1. LiBiSe₂ in P3̄m1: r2SCANh volume 24.4 Å³ per atom
2. CrAsTe₃ in Pmc2₁: r2SCAN+rVV10 calculated least direct gap 0.59 eV
3. V₂Tc₂O₉ in Immm: r2SCAN+U largest atomic moment 1.11 μB, magnetisation 0.00 T, lead of parallel spins over the best other order -236 meV per magnetic atom
4. Li₃CaVN₃ in C2/m, gap: HSE06, wavelength: 589, thickness: 500: r2SCAN+rVV10 calculated Kane energy of the transition across the least direct gap 0.31 eV
5. hexagonal ZrRuAs: r2SCAN meta-GGA net moment 0.00 μB per atom
6. Sr₂InTaO₆ in Fm3̄m: r2SCAN meta-GGA energy of formation -2.94 eV per atom
7. LuCl₃ in R3̄: HSE06+D3 volume 27.9 Å³ per atom
8. Li2GeCl6 in R-3: r2SCAN meta-GGA volume 22.2 Å³ per atom